DFT results

At the optPBE-vdW level, SrLaAg2As2 (space group P-3m1) shows a cell volume per atom of 25 Å³ per atom.